a-C:H (36% H) containing one added Ca atom, charge state 0, averaged over the lowest-energy site in each cell | DD-PBE0 on r2SCAN geometries (remark: not checked against measurements; the glass is a bond-switching model; the glass settled further in some cells; charge or spin leaves the guest in some cells; an electronic state is unsure) | E_sol (ref. free Ca atom) -0.77 eV
SiOCH model surface of methylated a-SiO2 (2.8 Si-CH3/nm², 1.4 OH/nm²), reaction O-H* + Ru(EtCp)2 → O-Ru(EtCp)* + EtCpH (Ru(EtCp)2 = bis(ethylcyclopentadienyl)ruthenium) at a full inhibitor layer of (dimethylamino)dimethyl(3,3,3-trifluoropropyl)silane (bound by SiMe2(C2H4CF3)(NMe2) + H* → SiC5H10F3* + C2H7N; 0.7 per nm²), at a gas pressure of 10 Pa, in a 1.45 nm² simulation cell | transition-state theory on ωB97M-V//r2SCAN+rVV10 (remark: not checked against measurements; includes a rearrangement of the surface; one patch of a glass that a learned potential made; the slab may have a lower form; with estimated vibrations) | −k_B d ln k_des/d(1/T) of the gaseous product at 250 °C 1.24 eV | log10 of the rate coefficient for desorption of the gaseous product in s⁻¹ at 250 °C 7.3
a-InGaZnO (In:Ga:Zn = 4:2:3), In atom (with a share of the trapped electrons; neighbours O at 2.15, 2.19 and 2.35 Å; H at 2.09 Å; nearest metal In at 2.75 Å; 1.44 Å from the defect) at an O vacancy holding one H (charge -1; as H on metal; the missing O was bonded to 3 In; nearest metals In at 1.4 Å, In at 2.1 Å, In at 2.3 Å, Zn at 2.9 Å and Zn at 3.3 Å) | r2SCAN meta-GGA (remark: a learned potential made the glass; it may ionize in a larger cell; metals trap two of the electrons, and in HSE06 such forms are almost never as stable as charge +1) | gain ΔN_s in sphere-integrated s-state occupation, referenced to the same atom in the defect-free system 0.15
clean Si0.5Ge0.5(001)-2×1, band of the bend of SiH bonded to two Cl and Si (the higher in wavenumber of 2 such; one mode per cell) at the reacting site after the step SiH2Cl2(g) → SiHCl2* + H* (at the two atoms of one dimer (bare Si and bare Si)), cell area 2.5 nm² | DFT (PBEsol) (remark: the product may have lower forms) | vibrational frequency in the harmonic approximation 737 cm-1
reaction WOCl4(g) + 7 SiHCl3(g) → WSi2(s) + 4 SiCl4(g) + SiCl3OH(g) + 6 HCl(g) | r2SCAN+rVV10//rev-vdW-DF2 (remark: this method missed its lab check, putting depositions too far uphill) | reaction energy (electronic) 0.84 eV | ΔG_rxn (200 °C, each gas at 1 bar) -0.62 eV | ΔG_rxn (300 °C, each gas at 1 bar) -0.92 eV | ΔG_rxn (400 °C, each gas at 1 bar) -1.22 eV
intermediate of the gas-phase abstraction NiCl2 + CH3 → NiCl + CH3Cl, doublet, with both the old and the new bonds | r2SCAN-D4//ωB97X-D3(BJ) (remark: not checked against measurements; spin-contaminated) | H − H(separated reactants) at 298 K -58.5 kJ/mol
a-InGaZnO (In:Ga:Zn = 1:1:4), Zn atom (bonded to 4 O; 3.72 Å from the defect) at interstitial H (charge +1; as a hydroxyl; nearest metals Ga at 2.4 Å, Zn at 2.6 Å, In at 2.6 Å, Ga at 3.1 Å and Ga at 3.5 Å) | r2SCAN meta-GGA (remark: such values missed their lab check; a learned potential made the glass; the sign means little, as η is near 1) | ⁶⁷Zn quadrupole coupling C_Q (eQV_zz/h) -22.4 MHz | η_Q 1
α-GaN, Sn incorporated on the Ga sublattice adjacent to interstitial H, q = 0 | r2SCAN meta-GGA (remark: such values missed their lab check) | initial-state N 1s BE shift vs. pristine bulk (one atom, 2.0 Å from defect center) 0.10 eV | initial-state chemical shift of the N 1s binding energy with respect to the defect-free host, averaged over 2 atoms located 2.1 Å from the center of the defect -0.09 eV | initial-state N 1s core-level binding-energy shift relative to the perfect crystal (single atom 2.9 Å from the defect center, lower value of the 2 inequivalent sites at that distance) -0.24 eV | mean N 1s BE shift vs. defect-free bulk in the initial-state approximation (2 atoms 2.9 Å from the defect centre, higher-valued of 2 groups at this distance) -0.08 eV | initial-state N 1s BE shift vs. pristine bulk (one atom, 3.0 Å from defect center) 0.33 eV | initial-state N 1s BE shift vs. pristine bulk (one atom, 3.7 Å from defect center) 0.12 eV
Si(100)-(2×1) surface with two H per dimer (one on each atom) versus an amorphous SiO2 surface with 4.1 OH sites per nm², initial uptake of dichlorobis(cyclopentadienyl)hafnium with no inhibitor, 10 Pa precursor partial pressure | transition-state theory on ωB97M-V//r2SCAN+rVV10 (no better than guessing on published processes) (remark: r2SCAN+rVV10 missed its lab check on sticking probabilities; first steps on ideal surfaces, not a film's selectivity; one patch of a glass that a learned potential made; the limits are for a further step that takes 1 s or no time; the reference surface relaxed to a lower form; the slab has a lower form; this approach missed its lab check on selectivity; uptake on SiO2 may be too low) | lower bound on log10 of the uptake rate on hydrogen-terminated silicon relative to SiO2 at 150 °C -26.5 | lower bound on log10 of the uptake rate on hydrogen-terminated silicon relative to SiO2 at 250 °C -19.3 | lower bound on log10 of the uptake rate on hydrogen-terminated silicon relative to SiO2 at 350 °C -16.0 | upper limit of the log10 uptake rate ratio, H-terminated Si vs. SiO2, at 150 °C -12.3 | upper limit of the log10 uptake rate ratio, H-terminated Si vs. SiO2, at 250 °C -9.6 | upper limit of the log10 uptake rate ratio, H-terminated Si vs. SiO2, at 350 °C -7.8
SiF2CH3(ads) → CH3(ads) + SiF2(ads) on NbSi2(10-12) with Si termination | rev-vdW-DF2 | d(C–Si) at the transition state for the bond being cleaved 2.07 Å | magnitude of the imaginary vibrational wavenumber at the saddle point, slab kept rigid 175 cm-1 | transition-state net Bader charge of the adsorbate -0.47 e | ZPE correction to the forward barrier -0.04 eV
free-standing α-PbO2-type (Pbcn) TiO2(110) slab with 6 cation layers, indices based on a 4.5 × 5.5 × 4.9 Å unit cell, bare surfaces | r2SCAN on r2SCAN+rVV10 geometries (remark: not checked against measurements) | E_surf (mean of both faces) 1.19 J/m² | absolute vacuum-level difference between the two surfaces 0.01 eV
V_O–N complex near the a-SiO2/a-InGaZnO4 interface, z = 0.7 Å into amorphous InGaZnO4, with z = 0 at interface 2 | HISS (remark: one site in one model; a lower structure may be missing; not checked against measurements) | binding energy E_b referenced to an isolated N atom, positive for a bound state, with the defect charge unchanged at +2 1.84 eV | nitrogen binding energy (positive when bound, relative to the free atom) for a midgap Fermi level in amorphous InGaZnO4 1.84 eV | detachment energy of nitrogen as a free atom when the Fermi level lies at the conduction band edge of amorphous InGaZnO4 5.42 eV